Crystal, Symmetry, Method, Energy relative to the C2221 structure [meV/atom]
quartz (SiO2), #154, PBE, 6.13